First-principles data

Crystal	Symmetry	Theory	Computed electronic band gap [eV]
Zn4CuRh	C2/m	BEEF-vdW	0.00